DFT results

Measurements on Co (Fm-3m) find a mean surface energy of 1.95 J/m² (solid-vapour, near melting point). Calculations on the (0001) surface of dhcp Co (P63/mmc) (6.0 Å film) with DFT (PBE) (remark: doubtful: it includes the strain energy of another functional's geometry) yield a surface energy of 2.14 J/m2. With DFT (PBEsol), we obtain for a PdSSe(001) slab (P2_1/c, No. 14) (11.4-Å-thick slab) a surface energy of 0.70 J/m2. Calculations on ordered W0.5Mo0.5Te2 (P-6m2, No. 187) with DFT-LDA yield a calculated band gap of 0.72 eV. With WC, we obtain for In substituting for Cd in CdS (I4/mmm) (under +3% of biaxial strain in the (001) plane, 1 in 16) (remark: doubtful: it includes the strain energy of another functional's geometry) a substitution energy of -0.30 eV.